Crystal, Symmetry, System, Theory, Computed band gap [eV], observed
wurtzite AlAs, P63mc, under biaxial strain of +1.5% in the (0001) plane, GW (G₀W₀@LDA), 2.00, unstrained AlAs (phase not stated): band gap 2.24 eV (4 K)
YCoO3 (yttrium cobalt oxide), R3c, -, DFT (PBE), 0.34, -